First-principles data

Task: estimate the r2SCAN ΔSCF on r2SCAN+rVV10 geometries result for a surface Si atom (bonded to 3 Si, and to C of the adsorbate; 1.9 Å below the adsorbate-free surface's top heavy atom) beside reacted HfCp2Me2 (split into C11H13ClHf (with Cl from the slab, with no bond to the surface) and CH3 (on Si)) on Si(100)-(2×1), with one Cl on each dimer atom (coverage 0.85 per nm²) (remark: its lab check passed, but had no case like this; other products may be lower).
Answer: Si 2p3/2 XPS peak position on a binding-energy scale zeroed at the adsorbate-free surface's vacuum level and calibrated with one measured line 105.07 eV, binding energy offset of the silicon 2p3/2 photoemission peak from the substrate's own peak 0.14 eV, Si 2p3/2 BE shift from the substrate line (initial-state part only) -0.10 eV and final-state (screening) contribution to the Si 2p3/2 binding energy shift from the substrate line 0.24 eV

Task: estimate the PBEsol (partly with r2SCAN force constants) + T-matrix and Boltzmann transport result for interstitial Li in bixbyite In2O3 (space group Ia-3) (charge +1, no free-carrier scattering, 1e20 defects/cm³) (remark: the same calculation in r2SCAN missed its lab check on dopants that give free carriers; the defect's scattering is probably a little low).
Answer: phonon thermal conductivity at 300 K with mean free paths limited to 20 nm by boundary scattering 3.41 W/(m·K), phonon thermal conductivity at 300 K with mean free paths limited to 100 nm by boundary scattering 5.67 W/(m·K) and phonon thermal conductivity at 300 K with mean free paths limited to 1000 nm by boundary scattering 9.58 W/(m·K)

Task: estimate the r2SCAN result for a Ga atom (bonded to 5 O; 2.85 Å from the defect) at interstitial H (charge -1; as H on metal; nearest metals Ga at 1.6 Å, Ga at 1.7 Å, Ga at 2.9 Å, Ga at 3.1 Å and Ga at 3.2 Å) in amorphous oxide with a metal composition of In:Ga:Zn = 1:4:1 (remark: not checked against measurements; a learned potential made the glass; usually not the lowest form at this charge; without the cell's charged background, about 0.2 eV higher per unit of positive charge; with the core hole its sign may differ).
Answer: Ga 1s binding energy shift in the initial-state approximation, relative to the Ga mean in the pristine film 0.19 eV and defect-induced initial-state shift in the Ga 1s binding energy of the same atom -0.02 eV

Q: What does r2SCAN+rVV10 give for N2H4 on the hydroxylated (111) surface of cubic bixbyite Y2O3, 3.1 bridging OH nm⁻² (intact molecule, surface coverage 0.52 nm^-2)?
A: The net charge of the adsorbed species by Bader partitioning is 0.01 e and the shift in the local vacuum level above the surface upon adsorption is -0.34 eV.

Q: What does B2GP-PLYP-D3(BJ)//ωB97X-D3(BJ) give for the gas-phase ion-pair formation e⁻ + RhH(CO)3 → Rh(CO)3⁺ + H⁻ + e⁻ (remark: not checked against measurements)?
A: The thermochemical threshold Eth(0 K) is 10.07 eV.

Task: estimate the rev-vdW-DF2 result for the reaction MoOCl4* + B* → MoOCl3* + BCl* on Mo(110) precovered with 23.2 B per nm² (slab area 1.12 × 10⁻¹⁴ cm² per cell) (remark: this method missed its lab check on clean surfaces' barriers; an adsorbed state may be short-lived; the barrier may be too high, as the path starts above the reactants' lowest state; DFT didn't follow the whole path).
Answer: ETS − EIS, with the reactants adsorbed separately as the initial state 1.03 eV

Q: What does ωB97M-V/C-PCM//B3LYP-D4 give for Ge–Si bond cleavage in GeH(SiH3)F-SiH3 (a cluster model of SiGe) by OH⁻ in aqueous solution (explicit solvation by 3 further H2O, 1 mol dm⁻³ etchant, by an associative mechanism) (remark: this method missed its lab check; in ωB97M-V/SMD it lies below a neighboring minimum, so is no barrier from that side)?
A: The free energy of activation from the separated reactants to the first transition state at 25 °C (Ge–O bond formation with 2 hydrogen transfers) is 27.6 kJ/mol.

Task: estimate the LAK on r2SCAN geometries result for a Zn atom (bonded to 4 O and 1 H; to 4 O without the defect; 2.10 Å from the defect) at interstitial H (charge -1; as H on metal; nearest metals In at 1.8 Å, Zn at 2.1 Å, In at 2.8 Å, Ga at 3.1 Å and Zn at 3.3 Å) in amorphous InGaZnO4 generated with a cooling rate of 270 K/ps (remark: such values missed their lab check; a learned potential made the glass; usually not the lowest form at this charge; includes a lasting rearrangement of the glass; the sign means little, as η is near 1).
Answer: C_Q (e²qQ/h) of ⁶⁷Zn -24.8 MHz